{"compound": "NaCl-type thorium nitride", "system": "(001) surface plane, thickness t = 12.8 Å", "method": "PBEsol", "surface energy [J/m²]": 1.4}
{"compound": "Ga₂AlIn₃N₆", "space_group": "P31m, trigonal", "system": "(101̄0) surface plane, thickness t = 10.1 Å", "method": "r²SCAN", "ionization potential [eV]": 5.6}
{"compound": "Al₆Ag₃Ni", "space_group": "P3̄m1, trigonal", "method": "MACE-MPA-0 (machine-learned potential)", "bulk modulus [GPa]": 86}
{"compound": "Ca₃PCl₃ perovskite", "system": "carbon substitutional on phosphorus, substitution level 1/4", "method": "PBE", "lattice constant a [Å]": 5.655, "mean distance from the doped site to its 6 nearest neighbours [Å]": 2.686, "change in volume per atom [%]": -3.045}
{"compound": "Mg2ZnO3", "space_group": "P-3m1", "system": "(10-10) surface, 7.7 Å film", "method": "rigid-ion Morse (force field)", "surface energy [J/m²]": 2.8}
{"compound": "Hg₃Li", "space_group": "P6₃/mmc, hexagonal", "system": "magnesium substitutional on lithium, 25% Mg-doped, under +1.2% (0001) epitaxial strain", "method": "LDA", "remark": "doubtful", "density of states within about 0.4 eV of the Fermi level [states/eV per atom]": 0.247}
{"compound": "hexagonal cadmium(II) telluride", "system": "(101̄0) surface plane, thickness t = 16.2 Å", "lab value": "CdTe (cubic, F-43m): electron affinity 4.4 eV", "method": "r²SCAN", "electron affinity [eV]": 4.1}
{"compound": "Bi₃Ba₄", "space_group": "I4̄3d, cubic", "system": "lead substitutional on bismuth, substitution level 1/12", "method": "TPSS", "remark": "doubtful: it includes the strain energy of another functional's geometry", "substitution energy [eV]": 1.2}
{"compound": "GaIn₂AlN₄", "space_group": "Cm, monoclinic", "method": "r²SCAN", "hole mass (harmonic mean over directions) [m_e]": 0.344, "highest zone-centre vibration of the computed cell [cm⁻¹]": 699.4, "energy of mixing from In3GaN4 and Al3GaN4 in the Cm structure [meV/atom]": 40.43}
{"compound": "InTe (indium(II) telluride)", "space_group": "P6₃/mmc, hexagonal", "system": "neutral vacancy on the tellurium sublattice, Te-rich environment, 32 atoms per supercell", "method": "PBE+D3(BJ)", "remark": "doubtful", "defect formation energy [eV]": 2.1}
{"compound": "Ga₂InScO₆", "space_group": "R3, rhombohedral", "system": "neutral vacancy on the scandium sublattice, 40-site supercell", "method": "PBEsol", "mean outward shift of the defect site's first shell of neighbours [Å]": 0.170, "largest shift of a host atom [Å]": 0.414}
{"compound": "NiMo", "system": "(110) thin film, roughly 11 Å in thickness, corresponding to a {100} face of the cubic parent", "method": "PBE", "work function [eV]": 4.0}